DFT results

Compound, Space group, Case, Method, Mean nearest-neighbour distance [Å], Minimum distance from Fe to its nearest neighbors [Å], Longest Fe–X distance (X = first-shell neighbor) [Å]
hcp Fe, P63/mmc, shear strain of +3.6% between the [11-20] and [1-100] directions, r²SCAN, 2.376, 2.376, 2.472